When trigonal Hf2MoN3 in P-3m1, #164 is calculated with PBE, the DOS within ~0.2 eV of E_F is 0.444 states/eV per atom.
When orthorhombic MgZr2O5 in Cmcm, #63 is calculated with PBE+D2, the m_e* is 1.50 mₑ.